Relaxed structures from a DFT study of an N vacancy near the interface of Si3N4 on GaN(1-100)

They can include metastable forms and reference structures, such as a clean host or a free molecule. Learned potentials proposed many of the starting structures, and made any amorphous part.

A periodic cell (Ga80H18N149Si50, charge +3), relaxed in HSE06:
297
Lattice="12.7344 0 0 0 10.3688 0 -0.7444 -0.0573 24.4299" pbc="T T T"
H 7.725 9.916 0
Ga 4.715 2.428 0.475
Ga 10.958 2.442 0.521
Ga 7.808 2.6 0.454
N 4.547 4.486 0.516
N 1.478 9.598 0.556
N 10.869 9.702 0.639
Ga 1.482 2.398 0.728
N 7.692 4.616 0.688
N 1.281 4.399 0.811
N 10.822 4.471 0.765
Ga 1.37 7.697 0.921
Ga 10.856 7.736 0.895
N 4.77 9.707 0.85
Ga 7.74 7.722 0.974
Ga 4.598 7.775 0.967
N 7.788 9.657 0.983
N 9.36 1.95 1.528
Ga 12.548 10.3 1.509
N 3.129 1.901 1.621
N 12.539 1.873 1.561
N 6.278 2.002 1.59
Ga 2.969 5.093 1.622
Ga 9.38 0.009 1.728
Ga 6.123 5.135 1.709
N 12.493 7.079 1.747
Ga 3.079 10.32 1.655
Ga 6.251 0.062 1.816
Ga 9.273 5.141 1.76
Ga 12.421 5.103 1.753
N 2.954 7.054 1.756
N 6.136 7.067 1.856
N 9.324 7.082 1.867
N 12.543 9.689 3.4
Ga 3.036 2.539 3.479
Ga 9.348 2.548 3.456
Ga 12.528 2.516 3.457
Ga 6.195 2.569 3.48
N 2.983 4.495 3.468
N 6.135 4.508 3.522
N 12.49 4.475 3.547
N 2.993 9.676 3.476
N 9.369 9.712 3.545
N 9.306 4.491 3.558
Ga 2.961 7.715 3.597
Ga 6.151 7.748 3.648
Ga 12.509 7.734 3.585
N 6.178 9.711 3.597
Ga 9.33 7.75 3.651
N 1.407 1.913 4.38
N 4.605 1.922 4.432
N 7.774 1.929 4.425
N 10.944 1.913 4.4
Ga 1.38 5.122 4.435
Ga 1.388 10.326 4.387
Ga 10.975 10.331 4.425
Ga 4.549 5.144 4.463
Ga 7.723 5.149 4.49
Ga 10.906 5.132 4.49
N 1.365 7.082 4.481
N 4.542 7.098 4.516
N 7.736 7.102 4.545
N 10.934 7.09 4.512
Ga 4.567 10.338 4.465
Ga 7.775 10.348 4.486
N 1.38 9.693 6.235
Ga 1.39 2.548 6.257
Ga 10.937 2.546 6.274
Ga 4.575 2.563 6.289
Ga 7.75 2.562 6.292
N 1.383 4.502 6.277
N 4.553 4.515 6.299
N 7.721 4.512 6.318
N 10.911 4.499 6.318
Ga 1.365 7.733 6.315
Ga 4.544 7.746 6.349
Ga 10.919 7.733 6.344
N 4.543 9.701 6.29
N 7.745 9.701 6.301
N 10.955 9.692 6.265
Ga 7.726 7.745 6.369
N -0.195 1.914 7.205
N 2.974 1.928 7.213
N 6.157 1.937 7.237
N 9.349 1.921 7.212
Ga -0.213 5.132 7.216
Ga 2.965 5.148 7.232
Ga 9.314 5.141 7.249
N -0.22 7.089 7.24
N 2.947 7.104 7.25
Ga -0.191 10.327 7.195
Ga 2.951 10.34 7.199
Ga 6.141 10.349 7.196
Ga 9.351 10.334 7.176
Ga 6.135 5.157 7.255
N 6.127 7.113 7.283
N 9.321 7.095 7.263
N -0.187 9.688 9.04
N 2.95 9.711 9.042
N 6.119 9.726 9.018
N 9.324 9.685 8.988
Ga -0.193 2.542 9.062
Ga 2.976 2.58 9.061
Ga 6.15 2.591 9.091
Ga 9.339 2.561 9.063
N -0.21 4.493 9.057
N 2.976 4.53 9.085
N 6.129 4.538 9.102
N 9.292 4.51 9.095
Ga -0.246 7.729 9.066
Ga 9.287 7.729 9.098
Ga 2.935 7.755 9.074
Ga 6.116 7.77 9.118
Ga 4.54 0.024 9.934
Ga 7.738 -0.012 9.88
Ga 10.915 10.313 9.883
N 1.409 1.919 10.032
N 10.947 1.898 9.991
N 7.755 1.953 10.015
Ga 1.373 5.134 9.989
Ga 10.913 5.106 9.97
N 1.341 7.095 10.002
N 4.503 7.132 10.045
N 10.895 7.058 9.983
Ga 1.39 10.332 10.007
N 4.543 1.988 10.053
Ga 4.556 5.177 10.052
Ga 7.703 5.165 10.059
N 7.69 7.115 10.073
N 10.894 9.62 11.656
N 7.716 9.698 11.653
N 4.56 9.77 11.737
Ga 10.976 2.482 11.841
N 10.926 4.436 11.797
N 1.392 4.494 11.835
Ga 10.834 7.679 11.797
Ga 1.278 7.752 11.795
Ga 4.426 7.817 11.842
Ga 1.442 2.534 11.87
Ga 7.782 2.611 11.864
Ga 4.548 2.682 11.902
N 4.567 4.642 11.943
N 7.653 4.567 11.933
Ga 7.641 7.778 11.924
N 1.423 9.697 11.887
Ga 6.2 0.062 12.57
Ga 9.32 10.175 12.596
N 6.162 1.983 12.672
Ga -0.227 5.058 12.743
Ga -0.278 10.215 12.664
N -0.096 1.788 12.799
N 9.376 1.758 12.789
Ga 9.33 4.986 12.797
Ga 2.905 5.202 12.845
N 9.283 6.966 12.822
N -0.307 7.106 12.78
N 2.751 7.16 12.893
Ga 3.093 10.313 12.853
N 3.018 1.918 13.031
Ga 6.112 5.309 13.042
N 5.963 7.387 12.965
H 6.166 2.164 13.676
H 11.843 9.496 13.942
N 8.946 9.234 14.191
N -0.239 3.975 14.334
N 9.338 3.886 14.378
Si -0.341 7.723 14.447
Si 5.431 8.55 14.365
N 3.773 9.169 14.358
N 6.337 9.973 14.4
Si 9.583 2.19 14.498
Si -0.089 2.311 14.491
N 3.134 4.328 14.486
Si 9.288 7.594 14.489
Si 2.541 8.025 14.462
Si 2.928 2.631 14.674
N 6.035 4.987 14.999
N 1.008 8.823 14.965
N 11.168 1.718 15.118
N 10.847 7.648 15.154
Si 7.861 10.06 15.181
N 0.263 6.351 15.285
N 1.441 2.056 15.491
Si 4.505 4.398 15.522
N 8.432 6.326 15.5
H 11.127 0.809 15.562
N 8.575 1.249 15.624
Si -0.436 4.89 15.687
N 5.575 7.548 15.74
N 4.312 2.639 15.809
Si 9.168 4.696 15.839
N 2.769 6.955 15.768
Si 6.78 6.299 16.029
H 10.878 7.23 16.073
H 7.334 3.547 16.477
N 10.796 4.908 16.469
Si 1.32 6.538 16.561
Si 4.207 7.034 16.616
N 7.713 9.065 16.55
H 1.645 4.267 16.686
H 6.756 8.761 16.689
Si 0.869 9.333 16.666
N 8.264 3.585 16.892
N 4.288 5.335 17
N 0.858 4.783 17.102
N 2.188 -0.014 17.214
Si 1.658 1.681 17.245
Si 8.675 1.907 17.274
Si 4.471 2.297 17.468
N 0.814 7.833 17.532
H 9.939 9.805 17.623
N 12.158 9.944 17.605
Si 3.705 9.791 17.702
N 4.867 0.623 17.921
N 6.634 6.286 17.886
N 3.904 8.131 17.94
Si 8.551 9.498 17.95
Si 10.841 5.444 18.066
N 0.28 2.139 18.193
N 10.17 2.16 18.186
N 2.893 2.512 18.163
N 7.782 0.705 18.32
N 5.629 3.323 18.278
Si 5.415 5.124 18.255
N 10.915 7.125 18.262
Si 12.139 8.307 18.367
Si 11.593 1.081 18.523
Si 0.448 3.84 18.658
H 2.406 6.309 18.815
N 9.365 5.181 18.925
Si 6.258 0.321 19.037
N 8.462 8.121 18.975
N 11.647 4.335 19.12
Si 10.023 3.565 19.327
Si 3.506 7.143 19.342
Si 6.863 7.549 19.286
Si 9.561 6.901 19.367
N 6.028 9.048 19.388
N 4.797 5.964 19.669
Si 2.79 2.983 19.868
N 1.608 4.282 19.878
H 7.551 4.346 19.852
Si 5.784 2.85 19.958
N -0.231 8.46 19.981
H 5.326 9.002 20.125
N 11.172 0.571 20.213
N 5.947 1.231 20.485
N 4.305 3.426 20.543
N 7.002 3.88 20.576
N 2.976 8.158 20.603
H -0.565 3.352 20.835
N 9.518 2.901 20.866
Si 1.188 8.29 20.899
N 2.113 1.872 20.951
N 9.949 6.876 20.993
N 6.873 7.259 21.01
Si 4.775 4.971 21.107
Si 11.886 9.632 21.085
H 10.61 6.133 21.209
H 2.743 1.166 21.312
H 7.185 6.335 21.277
Si 1.724 5.232 21.379
Si 10.684 1.776 21.485
N -0.569 2.622 21.539
N 3.344 5.536 21.84
N 1.238 6.843 21.835
N 0.693 9.679 21.809
Si 8.073 3.269 21.851
Si 1.022 2.434 22.146
Si 5.915 1.048 22.301
Si 2.938 7.525 22.335
Si 9.794 7.859 22.349
H 11.556 3.906 22.375
N 10.942 9.135 22.394
Si 6.956 8.296 22.456
N 1.285 4.13 22.61
N 8.521 9.049 22.648
N 5.552 4.895 22.673
N 5.779 9.629 22.665
N 8.454 4.634 22.848
N 7.161 2.136 22.869
N 11.443 4.775 22.921
N 2.789 9.237 23.024
N 10.185 1.359 23.118
N 4.479 1.304 23.313
Si 1.295 10.091 23.328
Si 9.844 10.062 23.332
N 1.094 1.433 23.509
Si 4.076 5.345 23.46
Si 6.988 5.35 23.521
Si 4.24 9.973 23.537
Si 0.23 4.954 23.648
Si 9.938 5.172 23.6
N 6.915 7.046 23.648
N 9.965 6.844 23.687
N 3.791 6.986 23.707
H 0.456 6.469 23.938

A periodic cell (Ga80H18N149Si50, charge +2, net moment 1 μB), relaxed in HSE06:
297
Lattice="12.7344 0 0 0 10.3688 0 -0.7444 -0.0573 24.4299" pbc="T T T"
Ga 7.804 2.588 0.439
Ga 4.714 2.409 0.466
Ga 10.952 2.429 0.506
N 4.546 4.463 0.522
N 1.472 9.581 0.56
N 10.866 9.69 0.632
Ga 1.478 2.385 0.714
N 7.69 4.605 0.684
N 1.279 4.389 0.802
N 10.819 4.461 0.757
N 4.769 9.693 0.85
Ga 1.366 7.677 0.914
Ga 10.852 7.724 0.885
Ga 7.735 7.709 0.96
Ga 4.595 7.762 0.961
N 7.785 9.645 0.975
N 9.357 1.941 1.521
Ga 12.545 10.289 1.499
N 3.124 1.887 1.614
N 12.535 1.863 1.552
N 6.278 1.991 1.587
Ga 2.966 5.08 1.615
Ga 3.076 10.306 1.647
Ga 9.377 0 1.717
Ga 6.12 5.122 1.701
Ga 9.27 5.131 1.749
Ga 12.418 5.091 1.741
N 12.486 7.068 1.745
Ga 6.249 0.052 1.808
N 2.951 7.041 1.756
N 6.134 7.056 1.852
N 9.319 7.072 1.859
Ga 9.345 2.541 3.445
Ga 12.524 2.509 3.446
N 12.538 9.682 3.395
Ga 3.032 2.53 3.469
Ga 6.192 2.561 3.472
N 2.979 4.486 3.464
N 6.132 4.5 3.518
N 12.487 4.468 3.539
N 2.99 9.668 3.473
N 9.365 9.706 3.537
N 9.303 4.484 3.55
Ga 2.957 7.707 3.591
Ga 6.148 7.741 3.641
Ga 9.325 7.743 3.641
Ga 12.504 7.726 3.578
N 6.176 9.703 3.593
N 1.402 1.907 4.373
N 4.601 1.916 4.425
N 7.771 1.924 4.42
N 10.94 1.907 4.393
Ga 1.376 5.116 4.427
Ga 1.383 10.32 4.38
Ga 10.971 10.325 4.417
Ga 4.545 5.138 4.456
Ga 7.72 5.143 4.483
Ga 10.902 5.126 4.481
N 1.36 7.076 4.476
N 4.539 7.092 4.512
N 7.733 7.096 4.539
N 10.929 7.085 4.506
Ga 4.563 10.332 4.458
Ga 7.772 10.343 4.479
Ga 1.385 2.545 6.25
N 1.374 9.69 6.228
Ga 10.932 2.544 6.267
Ga 4.571 2.56 6.282
Ga 7.747 2.559 6.285
N 1.379 4.499 6.271
N 4.549 4.513 6.293
N 7.717 4.509 6.312
N 10.907 4.496 6.31
Ga 1.36 7.73 6.31
Ga 4.54 7.743 6.344
Ga 10.914 7.73 6.338
N 4.539 9.699 6.283
N 7.742 9.698 6.293
N 10.951 9.689 6.258
Ga 7.722 7.742 6.363
N -0.2 1.912 7.197
N 2.969 1.927 7.204
N 6.154 1.936 7.229
N 9.345 1.92 7.205
Ga -0.218 5.13 7.21
Ga 2.961 5.146 7.227
Ga 9.309 5.139 7.244
N 2.942 7.103 7.244
N 12.509 7.087 7.233
Ga -0.196 10.325 7.189
Ga 2.946 10.339 7.193
Ga 6.138 10.347 7.189
Ga 9.347 10.333 7.171
Ga 6.131 5.156 7.251
N 6.124 7.112 7.277
N 9.316 7.093 7.258
N -0.216 4.493 9.049
N -0.194 9.688 9.032
N 2.943 9.713 9.032
N 6.118 9.726 9.008
N 9.32 9.685 8.981
Ga -0.198 2.542 9.058
Ga 2.972 2.582 9.055
Ga 6.146 2.592 9.087
Ga 9.335 2.561 9.06
N 2.971 4.532 9.077
N 6.125 4.54 9.095
N 9.286 4.51 9.087
Ga -0.252 7.73 9.062
Ga 9.282 7.729 9.096
Ga 2.932 7.756 9.071
Ga 6.11 7.77 9.117
Ga 4.537 0.027 9.921
Ga 7.735 -0.012 9.877
Ga 10.91 10.312 9.883
N 1.405 1.921 10.021
N 10.942 1.899 9.983
N 4.539 1.992 10.041
N 7.751 1.953 10.008
Ga 1.367 5.136 9.985
Ga 10.907 5.107 9.966
N 1.334 7.098 9.993
N 4.498 7.135 10.041
N 10.889 7.059 9.977
Ga 1.383 10.333 10.004
Ga 4.552 5.18 10.051
Ga 7.698 5.166 10.059
N 7.686 7.116 10.067
N 7.717 9.699 11.647
N 10.889 9.62 11.651
N 4.558 9.776 11.714
Ga 10.974 2.484 11.84
N 10.918 4.439 11.788
N 1.384 4.496 11.824
Ga 10.828 7.681 11.797
Ga 1.272 7.757 11.791
Ga 4.416 7.823 11.848
Ga 1.44 2.537 11.865
Ga 7.778 2.612 11.863
Ga 4.542 2.686 11.898
N 4.563 4.644 11.934
N 7.647 4.568 11.927
Ga 7.632 7.779 11.926
N 1.413 9.703 11.876
Ga 6.193 0.061 12.56
Ga 9.318 10.173 12.602
N 6.157 1.984 12.662
Ga -0.234 5.059 12.737
Ga -0.284 10.224 12.676
N -0.102 1.8 12.783
N 9.372 1.76 12.784
Ga 9.323 4.986 12.796
Ga 2.898 5.206 12.838
N 9.277 6.967 12.815
N -0.314 7.108 12.773
Ga 3.092 10.319 12.84
N 2.742 7.156 12.877
N 3.015 1.927 13.016
Ga 6.102 5.318 13.049
N 5.96 7.39 12.959
H 6.156 2.161 13.666
H 11.823 9.57 13.963
N 8.936 9.23 14.196
N -0.261 3.982 14.322
N 3.768 9.165 14.296
N 9.327 3.891 14.375
Si -0.329 7.697 14.45
Si 5.415 8.567 14.373
N 6.333 9.981 14.386
Si 9.578 2.194 14.496
Si -0.09 2.319 14.482
N 3.123 4.343 14.477
Si 9.281 7.589 14.487
Si 2.539 8.03 14.454
Si 2.925 2.644 14.671
N 0.996 8.814 14.938
N 6.023 5.004 14.998
N 11.165 1.728 15.108
N 10.85 7.63 15.131
Si 7.849 10.064 15.181
N 0.279 6.336 15.281
N 1.431 2.075 15.468
Si 4.488 4.421 15.528
N 8.422 6.332 15.501
H 11.127 0.819 15.553
N 8.572 1.251 15.616
Si -0.435 4.885 15.688
N 5.56 7.568 15.744
N 4.304 2.663 15.798
Si 9.16 4.7 15.84
N 2.775 6.978 15.767
Si 6.76 6.32 16.032
H 10.872 7.278 16.079
H 7.324 3.562 16.521
N 10.794 4.905 16.466
Si 1.334 6.538 16.56
N 7.687 9.073 16.552
H 1.643 4.256 16.686
Si 4.196 7.089 16.656
H 6.714 8.833 16.709
Si 0.897 9.344 16.658
N 8.27 3.583 16.896
N 4.281 5.362 16.998
N 0.858 4.777 17.1
N 2.183 -0.005 17.164
Si 1.661 1.65 17.226
Si 8.676 1.902 17.272
Si 4.489 2.258 17.449
N 0.812 7.833 17.517
H 9.934 9.787 17.586
N 12.145 9.934 17.598
N 4.91 0.633 17.886
N 6.628 6.29 17.888
Si 8.549 9.502 17.942
N 3.879 8.112 17.998
N 2.896 2.491 18.145
Si 10.847 5.437 18.064
N 0.275 2.132 18.171
N 10.176 2.153 18.178
Si 3.572 9.85 18.154
N 7.801 0.709 18.322
N 5.625 3.33 18.268
Si 5.404 5.121 18.251
N 10.918 7.12 18.254
Si 12.143 8.307 18.355
Si 11.6 1.071 18.508
Si 0.448 3.82 18.648
N 9.369 5.176 18.922
H 2.376 6.265 18.868
Si 6.245 0.333 18.998
N 8.466 8.12 18.966
N 11.649 4.325 19.118
Si 10.022 3.556 19.316
Si 3.497 7.104 19.35
Si 6.861 7.557 19.27
Si 9.56 6.897 19.354
N 6.047 9.059 19.385
N 4.788 5.922 19.683
Si 2.785 2.937 19.847
Si 5.777 2.832 19.939
N 1.603 4.244 19.88
H 7.527 4.354 19.86
N -0.226 8.44 19.975
H 5.322 9.011 20.098
N 11.177 0.559 20.209
N 5.977 1.223 20.485
N 4.293 3.378 20.545
N 6.984 3.873 20.578
N 2.968 8.083 20.646
H -0.565 3.315 20.819
N 2.067 1.837 20.917
N 9.507 2.885 20.855
Si 1.184 8.244 20.904
N 9.949 6.868 20.983
N 6.87 7.255 20.995
Si 4.764 4.923 21.105
Si 11.892 9.616 21.075
H 2.578 0.997 21.152
H 10.612 6.126 21.195
H 7.134 6.316 21.259
Si 1.722 5.192 21.371
Si 10.673 1.76 21.474
N -0.589 2.613 21.552
Si 8.062 3.255 21.839
N 1.212 6.793 21.85
N 0.694 9.642 21.813
N 3.336 5.486 21.853
Si 1.012 2.403 22.135
Si 5.914 1.037 22.282
Si 2.927 7.483 22.345
Si 9.791 7.848 22.338
H 11.56 3.891 22.366
Si 6.949 8.283 22.439
N 10.937 9.126 22.384
N 1.282 4.092 22.609
N 8.516 9.035 22.643
N 5.548 4.867 22.676
N 5.777 9.616 22.663
N 8.451 4.619 22.843
N 7.158 2.123 22.87
N 11.442 4.763 22.916
N 2.784 9.206 23.042
N 10.176 1.346 23.113
N 4.481 1.288 23.315
Si 9.837 10.048 23.322
Si 1.293 10.064 23.328
N 1.082 1.405 23.503
Si 4.073 5.313 23.459
Si 6.984 5.335 23.511
Si 4.237 9.959 23.528
Si 0.233 4.941 23.631
Si 9.936 5.16 23.588
N 6.909 7.032 23.637
N 9.961 6.832 23.678
N 3.785 6.952 23.713
H 0.452 6.46 23.951
H 6.971 9.845 24.421

A periodic cell (Ga80H18N149Si50, charge +2, net moment 1 μB), relaxed in HSE06:
297
Lattice="12.7344 0 0 0 10.3688 0 -0.7444 -0.0573 24.4299" pbc="T T T"
H 7.742 9.956 0.016
Ga 7.814 2.616 0.443
Ga 10.955 2.453 0.503
Ga 4.74 2.567 0.488
N 4.558 4.612 0.498
Ga 1.458 2.518 0.583
N 1.282 4.578 0.607
N 10.871 9.712 0.647
N 7.689 4.631 0.677
N 1.529 9.613 0.652
N 10.809 4.473 0.76
Ga 1.345 7.687 0.872
Ga 10.86 7.744 0.904
Ga 4.604 7.816 0.939
N 4.777 9.77 0.892
Ga 7.745 7.745 0.964
N 7.788 9.686 0.996
N 12.562 1.927 1.523
N 3.105 1.994 1.537
N 9.361 1.964 1.527
Ga 12.567 10.343 1.509
N 6.281 2.052 1.608
Ga 2.932 5.161 1.552
Ga 3.071 0.035 1.679
Ga 9.392 0.027 1.738
Ga 12.453 5.146 1.658
Ga 6.122 5.186 1.689
Ga 9.274 5.159 1.749
N 2.974 7.114 1.724
N 6.129 7.118 1.84
N 12.474 7.117 1.774
Ga 6.271 0.113 1.858
N 9.311 7.102 1.869
Ga 3.023 2.595 3.43
Ga 9.351 2.575 3.447
Ga 12.534 2.558 3.42
N 2.971 4.546 3.415
N 12.544 9.73 3.403
Ga 6.199 2.616 3.486
N 12.503 4.514 3.485
N 6.133 4.554 3.508
N 3.002 9.73 3.485
N 9.304 4.516 3.551
Ga 2.962 7.76 3.565
Ga 6.147 7.781 3.644
Ga 12.505 7.767 3.581
N 6.184 9.744 3.618
N 9.371 9.736 3.555
Ga 9.329 7.772 3.652
Ga 1.388 -0.005 4.386
Ga 10.981 -0.008 4.425
N 10.953 1.944 4.383
N 1.411 1.951 4.355
N 4.591 1.964 4.405
N 7.776 1.957 4.425
Ga 1.375 5.158 4.4
Ga 4.536 5.182 4.435
Ga 4.566 0.01 4.473
Ga 7.783 0.007 4.5
Ga 7.723 5.177 4.483
Ga 10.921 5.155 4.456
N 1.373 7.12 4.466
N 4.536 7.136 4.506
N 7.73 7.129 4.543
N 10.932 7.115 4.515
Ga 1.391 2.572 6.236
N 1.382 9.716 6.231
Ga 4.569 2.589 6.272
Ga 7.752 2.583 6.29
Ga 10.94 2.567 6.26
N 1.383 4.528 6.251
N 4.549 4.541 6.277
N 7.718 4.532 6.311
N 10.915 4.519 6.294
Ga 10.918 7.749 6.344
Ga 1.369 7.754 6.306
Ga 4.541 7.768 6.344
N 4.544 9.725 6.291
N 7.747 9.719 6.308
N 10.956 9.711 6.265
Ga 7.723 7.762 6.371
Ga 2.951 -0.011 7.201
Ga 6.141 -0.004 7.2
N -0.192 1.93 7.189
N 2.973 1.947 7.199
N 9.352 1.936 7.203
N 6.152 1.955 7.225
Ga -0.212 5.146 7.202
Ga 2.962 5.165 7.22
Ga 6.13 5.172 7.249
Ga 9.317 5.154 7.238
N -0.217 7.104 7.234
N 2.947 7.122 7.249
Ga -0.189 10.342 7.193
Ga 9.354 10.348 7.182
N 6.123 7.129 7.283
N 9.319 7.108 7.263
N -0.211 4.497 9.044
N -0.185 9.69 9.034
N 2.952 9.717 9.041
N 6.12 9.73 9.017
N 9.322 9.687 8.99
Ga -0.192 2.545 9.051
Ga 2.978 2.586 9.052
Ga 6.148 2.596 9.087
Ga 9.339 2.563 9.059
N 2.976 4.537 9.073
N 6.125 4.544 9.095
N 9.289 4.512 9.085
Ga -0.246 7.731 9.066
Ga 9.284 7.73 9.105
Ga 2.938 7.759 9.081
Ga 6.113 7.773 9.128
Ga 4.544 0.022 9.94
Ga 7.735 -0.016 9.889
Ga 10.917 10.306 9.884
N 1.411 1.916 10.015
N 10.948 1.893 9.976
N 4.543 1.988 10.045
N 7.753 1.95 10.008
Ga 1.373 5.134 9.985
Ga 10.911 5.101 9.965
N 1.339 7.095 10.002
N 10.894 7.053 9.981
Ga 1.39 10.328 10.011
Ga 4.555 5.178 10.058
Ga 7.7 5.162 10.063
N 4.502 7.133 10.06
N 7.687 7.113 10.082
N 10.898 9.596 11.648
N 7.712 9.684 11.659
N 4.568 9.759 11.735
Ga 10.978 2.467 11.831
N 10.918 4.42 11.786
N 1.391 4.481 11.824
Ga 1.277 7.737 11.806
Ga 10.828 7.658 11.806
Ga 1.446 2.522 11.856
Ga 7.779 2.593 11.866
Ga 4.552 2.668 11.902
N 7.644 4.549 11.934
N 4.565 4.628 11.945
Ga 4.425 7.806 11.874
Ga 7.636 7.762 11.949
N 1.421 9.683 11.885
Ga 6.2 0.035 12.6
Ga 9.328 10.151 12.592
N 6.162 1.961 12.678
Ga -0.232 5.028 12.736
Ga -0.282 10.2 12.676
N 9.38 1.736 12.777
N -0.096 1.776 12.763
Ga 9.324 4.957 12.803
N 9.28 6.932 12.831
N -0.315 7.079 12.783
Ga 2.9 5.181 12.852
N 2.742 7.131 12.902
Ga 3.095 10.292 12.852
N 3.021 1.904 13.009
N 5.961 7.367 13.001
Ga 6.104 5.297 13.066
H 6.165 2.155 13.68
H 11.844 9.586 13.982
N 8.96 9.194 14.174
N -0.258 3.935 14.312
N 3.766 9.138 14.326
N 9.322 3.853 14.379
Si 5.413 8.537 14.428
N 6.352 9.938 14.428
Si 9.588 2.159 14.49
Si -0.084 2.274 14.462
N 3.118 4.308 14.493
Si -0.329 7.63 14.466
Si 9.281 7.553 14.505
Si 2.541 7.997 14.481
Si 2.93 2.604 14.661
N 6.007 4.983 15.022
N 0.98 8.746 14.968
N 11.176 1.691 15.099
N 10.851 7.585 15.151
Si 7.894 10.015 15.188
N 0.284 6.269 15.285
N 1.438 2.011 15.444
H 11.13 0.779 15.534
Si 4.482 4.377 15.546
N 8.413 6.283 15.522
N 8.604 1.204 15.615
Si -0.438 4.819 15.69
N 4.31 2.609 15.787
N 2.78 6.946 15.802
N 5.547 7.548 15.826
Si 9.159 4.65 15.852
Si 6.752 6.275 16.066
H 10.873 7.262 16.11
N 10.795 4.851 16.467
N 7.79 8.979 16.53
Si 1.335 6.453 16.565
H 7.334 3.528 16.686
H 1.641 4.169 16.653
Si 4.177 7.03 16.721
H 6.817 8.754 16.703
Si 0.871 9.234 16.691
N 8.32 3.522 16.936
N 4.266 5.302 17.032
N 0.866 4.686 17.09
Si 1.653 1.562 17.183
N 2.159 10.27 17.15
Si 8.722 1.831 17.279
Si 4.486 2.17 17.431
N 0.831 7.726 17.554
H 9.945 9.737 17.675
N 12.165 9.809 17.673
N 4.862 0.544 17.926
N 6.621 6.207 17.942
Si 8.551 9.426 17.976
N 0.28 2.016 18.142
N 2.895 2.363 18.111
Si 10.867 5.36 18.074
N 3.808 8.015 18.13
N 10.214 2.042 18.209
N 5.636 3.246 18.236
Si 3.469 9.809 18.213
N 7.808 0.665 18.285
Si 5.388 5.038 18.285
N 10.958 7.032 18.296
Si -0.545 8.194 18.439
Si 11.632 0.953 18.549
H 5.303 8.658 18.486
Si 0.458 3.69 18.631
Si 6.267 0.245 18.954
N 9.401 5.105 18.954
H 2.266 6.161 18.992
N 8.542 8.051 19.042
N 6.148 8.938 18.979
N 11.674 4.235 19.095
Si 10.048 3.473 19.317
Si 6.943 7.485 19.278
Si 9.62 6.81 19.413
Si 3.425 6.932 19.462
N 4.72 5.76 19.732
Si 2.793 2.709 19.834
N 1.646 4.024 19.839
Si 5.833 2.718 19.894
H 7.505 4.337 19.866
N -0.195 8.285 20.072
N 11.26 0.424 20.262
N 6.079 1.114 20.47
N 4.319 3.15 20.516
N 6.978 3.806 20.561
N 9.496 2.805 20.836
N 2.763 7.802 20.819
N 2.041 1.624 20.916
H 12.066 3.425 20.909
N 9.944 6.805 21.046
N 6.771 7.307 21.008
Si 4.699 4.704 21.124
Si 0.98 7.754 21.189
Si 11.928 9.468 21.156
H 2.603 0.86 21.269
H 10.561 6.04 21.322
H 6.531 6.383 21.328
N -0.625 2.556 21.422
Si 1.724 4.869 21.355
Si 10.666 1.683 21.458
Si 8.085 3.24 21.826
N 0.76 6.192 21.843
N 3.277 5.172 21.884
Si 0.929 2.271 22.069
N 0.62 9.167 22.117
Si 5.969 1.067 22.267
Si 9.725 7.825 22.365
Si 3.314 8.111 22.372
N 10.841 9.112 22.385
H 11.445 3.783 22.454
Si 6.906 8.299 22.47
N 1.219 3.856 22.612
N 5.545 4.905 22.645
N 8.457 9.032 22.678
N 5.732 9.652 22.708
N 8.435 4.614 22.826
N 7.213 2.117 22.867
N 11.357 4.718 22.861
N 2.886 9.598 22.994
N 10.166 1.335 23.113
Si 0.236 5.109 23.29
Si 9.802 10.052 23.341
N 4.6 1.46 23.36
Si 4.044 5.397 23.379
Si 1.226 10.03 23.421
N 0.883 1.312 23.453
Si 6.981 5.341 23.495
Si 9.908 5.151 23.592
N 6.857 7.04 23.65
N 3.801 7.095 23.581
N 9.924 6.823 23.711
Si 4.329 10.194 23.663
H 0.325 6.764 23.944
